Simulation summary

Calculations on the reaction CH2* + O* → CH* + OH* on the Ru(10-11) surface with harmonic transition-state theory on optB88-vdW//rev-vdW-DF2 (remark: the same calculation in rev-vdW-DF2 missed its lab check on barriers) yield a log10 of the forward reaction rate per site in s⁻¹ at unit coverages and 200 °C of 3.0, a log10 of the forward reaction rate per site in s⁻¹ at unit coverages and 300 °C of 4.8, a log10 of the forward reaction rate per site in s⁻¹ at unit coverages and 400 °C of 6.0 and a log10 of the reverse rate constant in s⁻¹ at 300 °C, per site at unit coverages of 2.2.
Calculations on the reaction Ni(CH2CHCH2)(Cp)* → Ni(Cp)* + CH2CHCH2* on Ni(111) with harmonic transition-state theory on optB88-vdW//rev-vdW-DF2 (remark: the same calculation in rev-vdW-DF2 missed its lab check on barriers; the path may rise further; only an estimate, as no saddle converged) yield a decadic logarithm of the forward rate coefficient in s⁻¹ at 200 °C of 5.7, a decadic logarithm of the forward rate coefficient in s⁻¹ at 300 °C of 6.8, a decadic logarithm of the forward rate coefficient in s⁻¹ at 400 °C of 7.5, a log10 of the reverse rate constant in s⁻¹ at 300 °C, per site at unit coverages of -6.2 and a log10 of the reaction probability per gas-surface collision at 300 °C of -1.2.
With harmonic transition-state theory on optB88-vdW//rev-vdW-DF2, we obtain for the reaction Mo(CH2CHCH2)Cp(CO)2* → MoCp(CO)2* + CH2CHCH2* on Mo(110) precovered with 11.4 H per nm² (supercell area of 1.75 nm²) (remark: the same calculation in rev-vdW-DF2 missed its lab check on clean surfaces' barriers; an adsorbed state may be short-lived; the path may rise further; only an estimate, as no saddle converged; may be too fast, as any rise to the separated fragments isn't counted) a decadic logarithm of the forward rate coefficient in s⁻¹ at 200 °C of 11.0, a decadic logarithm of the forward rate coefficient in s⁻¹ at 300 °C of 11.4 and a decadic logarithm of the forward rate coefficient in s⁻¹ at 400 °C of 11.7.
Calculations on the surface reaction AlH(CH3)2(ads) + IrCl(CO)3(ads) → AlH(CH3)2Cl(ads) + Ir(CO)3(ads) on Al/Ir-terminated IrAl(110) with harmonic transition-state theory on rev-vdW-DF2 (remark: this method missed its lab check on barriers; a bond is so stretched that an adsorbate may be little more than its pieces; the barrier may be far too high, as the path may not begin at the reactant's lowest pose; only an estimate, as no saddle converged) yield a log10 of the forward reaction rate per site in s⁻¹ at unit coverages and 200 °C of 4.0, a log10 of the forward reaction rate per site in s⁻¹ at unit coverages and 300 °C of 5.5, a log10 of the forward reaction rate per site in s⁻¹ at unit coverages and 400 °C of 6.5 and a log10 of the reverse rate constant in s⁻¹ at 300 °C, per site at unit coverages of -0.5.
With harmonic transition-state theory on rev-vdW-DF2, we obtain for IrHF5* dissociation to IrF5* + H* at the (111) surface of iridium (remark: this method missed its lab check on barriers) a decadic logarithm of the forward rate coefficient in s⁻¹ at 200 °C of 12.9, a decadic logarithm of the forward rate coefficient in s⁻¹ at 300 °C of 13.1, a decadic logarithm of the forward rate coefficient in s⁻¹ at 400 °C of 13.1 and a log10 of the reverse rate constant in s⁻¹ at 300 °C, per site at unit coverages of 7.3.
With harmonic transition-state theory on rev-vdW-DF2, we obtain for MoOBr2* → MoBr2* + O* on the Si-terminated Mo3Si(110) surface (remark: this method missed its lab check on barriers) a decadic logarithm of the forward rate coefficient in s⁻¹ at 200 °C of 6.1, a decadic logarithm of the forward rate coefficient in s⁻¹ at 300 °C of 7.2, a decadic logarithm of the forward rate coefficient in s⁻¹ at 400 °C of 7.9 and a log10 of the reverse rate constant in s⁻¹ at 300 °C, per site at unit coverages of 8.3.
With harmonic transition-state theory on optB88-vdW//rev-vdW-DF2, we obtain for the reaction Hdmap* → dmap* + H* on Cu(111) (Hdmap: 1-dimethylamino-2-propanol, dmap: 1-dimethylamino-2-propoxide) (remark: the same calculation in rev-vdW-DF2 missed its lab check on barriers) a decadic logarithm of the forward rate coefficient in s⁻¹ at 200 °C of 3.2, a decadic logarithm of the forward rate coefficient in s⁻¹ at 300 °C of 4.8, a decadic logarithm of the forward rate coefficient in s⁻¹ at 400 °C of 5.9, a log10 of the reverse rate constant in s⁻¹ at 300 °C, per site at unit coverages of 2.9 and a log10 of the reaction probability per gas-surface collision at 300 °C of -4.8.
Calculations on the surface reaction SiHF_ads → SiF_ads + H_ads on CoSi(100), Co/Si termination with harmonic transition-state theory on r2SCAN+rVV10//rev-vdW-DF2 (remark: the same calculation in rev-vdW-DF2 missed its lab check on barriers; the slab's lower magnetic state isn't used) yield a decadic logarithm of the forward rate coefficient in s⁻¹ at 200 °C of 10.4, a decadic logarithm of the forward rate coefficient in s⁻¹ at 300 °C of 11.0, a decadic logarithm of the forward rate coefficient in s⁻¹ at 400 °C of 11.3 and a log10 of the reverse rate constant in s⁻¹ at 300 °C, per site at unit coverages of 13.1.
Calculations on the reaction MoO(NH2)Cl2* → MoO(NH2)Cl* + Cl* on Mo/N-terminated β-Mo2N(001) with harmonic transition-state theory on rev-vdW-DF2 (remark: this method missed its lab check on barriers; the program warned about an electronic state) yield a decadic logarithm of the forward rate coefficient in s⁻¹ at 200 °C of 7.2, a decadic logarithm of the forward rate coefficient in s⁻¹ at 300 °C of 8.3, a decadic logarithm of the forward rate coefficient in s⁻¹ at 400 °C of 9.0 and a log10 of the reverse rate constant in s⁻¹ at 300 °C, per site at unit coverages of 9.8.
Calculations on the surface step RhO(acac)* → RhO* + acac* on the Rh(211) surface (acac: acetylacetonate) with harmonic transition-state theory on r2SCAN+rVV10//rev-vdW-DF2 (remark: the same calculation in rev-vdW-DF2 missed its lab check on barriers; the slab's lower magnetic state isn't used) yield a decadic logarithm of the forward rate coefficient in s⁻¹ at 200 °C of 8.7, a decadic logarithm of the forward rate coefficient in s⁻¹ at 300 °C of 9.2, a decadic logarithm of the forward rate coefficient in s⁻¹ at 400 °C of 9.6 and a log10 of the reverse rate constant in s⁻¹ at 300 °C, per site at unit coverages of 8.1.
Calculations on bond scission in SiHN(CH3)2* yielding SiN(CH3)2* + H* on Si-terminated HfSi(210) (axes chosen so that b < c < a) with harmonic transition-state theory on RPBE//rev-vdW-DF2 yield a decadic logarithm of the forward rate coefficient in s⁻¹ at 200 °C of 6.9, a decadic logarithm of the forward rate coefficient in s⁻¹ at 300 °C of 8.0, a decadic logarithm of the forward rate coefficient in s⁻¹ at 400 °C of 8.8 and a log10 of the reverse rate constant in s⁻¹ at 300 °C, per site at unit coverages of 10.6.
Calculations on the dissociation of adsorbed SiH2I into adsorbed SiHI and H on Ni/Si-terminated NiSi(010) (b < a < c setting) with harmonic transition-state theory on r2SCAN+rVV10//rev-vdW-DF2 (remark: the same calculation in rev-vdW-DF2 missed its lab check on barriers; the barrier may be too low, as DFT didn't follow the whole path) yield a decadic logarithm of the forward rate coefficient in s⁻¹ at 200 °C of 10.4, a decadic logarithm of the forward rate coefficient in s⁻¹ at 300 °C of 10.8, a decadic logarithm of the forward rate coefficient in s⁻¹ at 400 °C of 11.1 and a log10 of the reverse rate constant in s⁻¹ at 300 °C, per site at unit coverages of 3.5.
Calculations on CH3CCH3* → CH3CCH2* + H* on the Si-terminated NiSi2(111) surface with harmonic transition-state theory on rev-vdW-DF2 (remark: this method missed its lab check on barriers) yield a decadic logarithm of the forward rate coefficient in s⁻¹ at 200 °C of 10.3, a decadic logarithm of the forward rate coefficient in s⁻¹ at 300 °C of 10.9, a decadic logarithm of the forward rate coefficient in s⁻¹ at 400 °C of 11.3 and a log10 of the reverse rate constant in s⁻¹ at 300 °C, per site at unit coverages of 7.1.
Calculations on Al(N(CH3)2)Br2(ad) dissociation to Al(N(CH3)2)Br(ad) + Br(ad) over Al3Ti(110) (Al termination) with harmonic transition-state theory on optB88-vdW//rev-vdW-DF2 (remark: the same calculation in rev-vdW-DF2 missed its lab check on barriers) yield a decadic logarithm of the forward rate coefficient in s⁻¹ at 200 °C of 10.9, a decadic logarithm of the forward rate coefficient in s⁻¹ at 300 °C of 11.2, a decadic logarithm of the forward rate coefficient in s⁻¹ at 400 °C of 11.4, a log10 of the reverse rate constant in s⁻¹ at 300 °C, per site at unit coverages of 12.0 and a log10 of the reaction probability per gas-surface collision at 300 °C of 0.0.
With harmonic transition-state theory on r2SCAN+rVV10//rev-vdW-DF2, we obtain for the reaction Cu(hfac)2* → Cu(hfac)* + hfac* on Al-terminated θ-CuAl2(001) precovered with 15.9 Al per nm² (1.83 nm² cell, hfac: hexafluoroacetylacetonate) (remark: the same calculation in rev-vdW-DF2 missed its lab check on clean surfaces' barriers; it may split as it lands; may be too fast, as any rise to the separated fragments isn't counted) a decadic logarithm of the forward rate coefficient in s⁻¹ at 200 °C of 10.8, a decadic logarithm of the forward rate coefficient in s⁻¹ at 300 °C of 11.0 and a decadic logarithm of the forward rate coefficient in s⁻¹ at 400 °C of 11.2.
Calculations on decomposition of adsorbed Al(CH3)3 to adsorbed Al(CH3)2 and adsorbed CH3 on Al/Sc-terminated Al3Sc(111) with harmonic transition-state theory on rev-vdW-DF2 (remark: this method missed its lab check on barriers) yield a decadic logarithm of the forward rate coefficient in s⁻¹ at 200 °C of 9.8, a decadic logarithm of the forward rate coefficient in s⁻¹ at 300 °C of 10.2, a decadic logarithm of the forward rate coefficient in s⁻¹ at 400 °C of 10.4, a log10 of the reverse rate constant in s⁻¹ at 300 °C, per site at unit coverages of 7.5 and a log10 of the reaction probability per gas-surface collision at 300 °C of 0.0.
With harmonic transition-state theory on rev-vdW-DF2, we obtain for (CH3)3CNH2* → CH3C(CH3)CH3* + NH2* on the N-terminated ε-TaN(10-11) surface (remark: this method missed its lab check on barriers; further bonds break past the saddle) a decadic logarithm of the forward rate coefficient in s⁻¹ at 200 °C of 2.8, a decadic logarithm of the forward rate coefficient in s⁻¹ at 300 °C of 4.7, a decadic logarithm of the forward rate coefficient in s⁻¹ at 400 °C of 6.1, a log10 of the reverse rate constant in s⁻¹ at 300 °C, per site at unit coverages of -4.4 and a log10 of the reaction probability per gas-surface collision at 300 °C of 0.0.
With harmonic transition-state theory on rev-vdW-DF2, we obtain for the reaction Ti(NH2)(Cp)* → Ti(Cp)* + NH2* on N/Ti-terminated TiN(100) (remark: this method missed its lab check on barriers) a decadic logarithm of the forward rate coefficient in s⁻¹ at 200 °C of -6.4, a decadic logarithm of the forward rate coefficient in s⁻¹ at 300 °C of -2.9, a decadic logarithm of the forward rate coefficient in s⁻¹ at 400 °C of -0.5 and a log10 of the reverse rate constant in s⁻¹ at 300 °C, per site at unit coverages of 10.8.
With harmonic transition-state theory on r2SCAN+rVV10//rev-vdW-DF2, we obtain for the reaction Ir(acac)3* + H* → Ir(acac)2* + Hacac* on Si-terminated IrSi(011) (axes b < a < c) (Hacac: acetylacetone (enol), acac: acetylacetonate) (remark: the same calculation in rev-vdW-DF2 missed its lab check on barriers; only an estimate, as no saddle converged) a log10 of the forward reaction rate per site in s⁻¹ at unit coverages and 200 °C of -7.9, a log10 of the forward reaction rate per site in s⁻¹ at unit coverages and 300 °C of -4.1, a log10 of the forward reaction rate per site in s⁻¹ at unit coverages and 400 °C of -1.4 and a log10 of the reverse rate constant in s⁻¹ at 300 °C, per site at unit coverages of -31.5.
Calculations on the reaction C2* → 2 C* on Co(0001) with harmonic transition-state theory on optB88-vdW//rev-vdW-DF2 (remark: the same calculation in rev-vdW-DF2 missed its lab check on barriers) yield a decadic logarithm of the forward rate coefficient in s⁻¹ at 200 °C of -2.4, a decadic logarithm of the forward rate coefficient in s⁻¹ at 300 °C of 0.3, a decadic logarithm of the forward rate coefficient in s⁻¹ at 400 °C of 2.2 and a log10 of the reverse rate constant in s⁻¹ at 300 °C, per site at unit coverages of 3.1.
With harmonic transition-state theory on optB88-vdW//rev-vdW-DF2, we obtain for the reaction Mo((CH3)3CN)2(N(CH3)2)2* + H* → Mo((CH3)3CN)2(N(CH3)2)* + HN(CH3)2* on Si-terminated tetragonal MoSi2(112) (remark: the same calculation in rev-vdW-DF2 missed its lab check on barriers; the barrier may be far too high, as the path may not begin at the reactant's lowest pose) a log10 of the forward reaction rate per site in s⁻¹ at unit coverages and 200 °C of -3.4, a log10 of the forward reaction rate per site in s⁻¹ at unit coverages and 300 °C of -0.4, a log10 of the forward reaction rate per site in s⁻¹ at unit coverages and 400 °C of 1.8 and a log10 of the reverse rate constant in s⁻¹ at 300 °C, per site at unit coverages of -7.9.
With harmonic transition-state theory on optB88-vdW//rev-vdW-DF2, we obtain for the reaction chd* → cyclo[CH2CHCHCHCHCH]* + H* on Ru/Si-terminated CsCl-type RuSi(110) (chd: 1,3-cyclohexadiene) (remark: the same calculation in rev-vdW-DF2 missed its lab check on barriers) a decadic logarithm of the forward rate coefficient in s⁻¹ at 200 °C of 5.4, a decadic logarithm of the forward rate coefficient in s⁻¹ at 300 °C of 6.8, a decadic logarithm of the forward rate coefficient in s⁻¹ at 400 °C of 7.7, a log10 of the reverse rate constant in s⁻¹ at 300 °C, per site at unit coverages of 7.5 and a log10 of the reaction probability per gas-surface collision at 300 °C of -0.1.
Calculations on the reaction AlH2Cl* → AlH2* + Cl* on W(110) with harmonic transition-state theory on rev-vdW-DF2 (remark: this method missed its lab check on barriers; the barrier may be far too high, as the path may not begin at the reactant's lowest pose) yield a decadic logarithm of the forward rate coefficient in s⁻¹ at 200 °C of 5.8, a decadic logarithm of the forward rate coefficient in s⁻¹ at 300 °C of 7.0, a decadic logarithm of the forward rate coefficient in s⁻¹ at 400 °C of 7.8, a log10 of the reverse rate constant in s⁻¹ at 300 °C, per site at unit coverages of 7.4 and a log10 of the reaction probability per gas-surface collision at 300 °C of 0.0.